Calculated properties

Compound, Symmetry, Method, Remark, Result
RhIr₂Ga₃, P4/mmm, r2SCAN meta-GGA, "metallic, and in good metals electrons carry most of the heat", "K/G 3.10; P-wave velocity VP 4.88 km s⁻¹; transverse sound velocity 2.32 km s⁻¹; average sound velocity 2.61 km s⁻¹; θD 324 K; κL,min 0.92 W/mK"
ZrPd₃Au₃, P6₃/m, r2SCAN meta-GGA, -, N(EF) with SOC 0.41 per eV per atom
KNa2SbBr6, R3, r2SCAN+rVV10, -, mean atomic volume 32.3 Å³/atom
Cs3Bi2I6Cl3, P-3m1, r2SCAN+rVV10, -, average volume of cesium atoms by Bader partitioning 42.1 Å3; average volume of bismuth atoms by Bader partitioning 22.9 Å3; average volume of iodine atoms by Bader partitioning 50.1 Å3; average volume of chlorine atoms by Bader partitioning 36.3 Å3
MgHfN₂, Pnma, r2SCAN meta-GGA, -, elastic constant C11 228 GPa; elastic constant C12 93.9 GPa; elastic constant C13 147 GPa; elastic constant C22 385 GPa; elastic constant C23 100 GPa; elastic constant C33 218 GPa
BaCa7, Immm, r2SCAN meta-GGA, -, ΔHf 0.03 eV atom⁻¹
Sr₃NpZr₂N₆, C2/m, r2SCAN meta-GGA, -, mean atomic volume 15.2 Å³/atom
LaPaV2O8, I-4, HSE06 hybrid DFT, -, calculated minimum direct band gap 1.58 eV; calculated band gap with SOC 1.53 eV